Calculations on Si replacing C (site 3 of 3) in Ti₈C₄O₃ (No. 12) (on 1 of 8 sublattice sites) with DFT (r2SCAN) yield a substitution energy of 4.0 eV. Calculations on Ba substituting for Sr in Sr2Ca3LaTe6 (C2/m) (1 in 6) with vdW-DF2 (remark: doubtful: it includes the strain energy of another functional's geometry) yield a substitution energy of 0.0 eV. Calculations on As replacing Te in PtTe (No. 166) (on 1 of 14 sublattice sites) with HSE06+D3(BJ) (remark: doubtful) yield a substitution energy of 0.5 eV. Calculations on Cd replacing Al in Al₂MnWO₈ (No. 65) (on 1 of 4 sublattice sites) with r2SCAN+rVV10 yield a substitution energy of 7.3 eV. Calculations on Au replacing Pt in BaPt₂Zn₄ (No. 136) (on 1 of 8 sublattice sites) with PET-OMAD-S (machine-learned potential) yield a substitution energy of 0.5 eV. Calculations on Ga substituting for Al in TiRuRhAl (F-43m) (1 in 8) with MACE-MPA-0 (machine-learned potential) yield a substitution energy of 0.6 eV. With BEEF-vdW, we obtain for Zn replacing Fe in Fe-langasite Sr₃Fe₃Si₂SbO₁₄ (on 1 of 6 sublattice sites) (remark: not the ground state; doubtful: it includes the strain energy of another functional's geometry) a substitution energy of 0.7 eV. Calculations on Ag replacing In in hexagonal Ni₃In (on 1 of 6 sublattice sites) with DFT (r2SCAN) yield a substitution energy of 1.4 eV. Calculations on Si replacing O (next to 1 Ir) in Ba₂IrO₄ (No. 139) (on 1 of 20 sublattice sites) with SevenNet-l3i5 (machine-learned potential) yield a substitution energy of 6.5 eV. Calculations on Pb replacing Ta (site 2 of 2) in SrTa₄O₁₁ (No. 182) (on 1 of 8 sublattice sites) with MACE-MPA-0 (machine-learned potential) yield a substitution energy of 8.1 eV. Calculations on Bi substituting for As (site 2 of 6) in In3Ga5P2As6 (Cm) (1 in 18) with hybrid DFT (HSE06) (remark: doubtful: the cell isn't fully relaxed) yield a substitution energy of 1.1 eV. With DFT (r2SCAN), we obtain for vanadium replacing Ta (site 3 of 3) in Ta₃WO₆ (No. 146) (on 1 of 12 sublattice sites) (remark: doubtful) a substitution energy of -2.0 eV.